## interstitial H near the interface of SiO2 on the polar faces of Al0.25Ga0.75N, 0.0 Å into the amorphous SiO2 from interface 2, the N face, (000-1), of Al0.25Ga0.75N against SiO2, bonded to 1 O at charge +1, bonded to 1 N at charge -1
HSE06 results
remark: one site in one model; a metastable level; the H stays a proton, with its electrons on the stack's own atoms; this method missed its lab check
(0/-1) charge transition level above the VBM of Al0.25Ga0.75N: 3.01 eV
thermodynamic transition level (0/-1), energy below the conduction band edge of Al0.25Ga0.75N: 0.71 eV
(0/-1) charge transition level above the VBM of amorphous SiO2: 3.88 eV
depth of the (0/-1) defect level below the conduction band edge of amorphous SiO2: 3.59 eV